Computed values

We ran LAK on r2SCAN geometries on a Ga atom (bonded to 4 O; 2.02 Å from the defect) at an O vacancy (charge +2; the missing O was bonded to 3 Ga; nearest metals Ga at 2.0 Å, Ga at 2.5 Å, Ga at 3.1 Å, Ga at 3.5 Å and Ga at 3.5 Å) in a-Ga-Zn-O (cation ratio Ga:Zn = 2:1) (remark: such values missed their lab check; a learned potential made the glass; the sign means little, as η is near 1) and found that its quadrupole coupling C_Q of ⁷¹Ga is -28.5 MHz.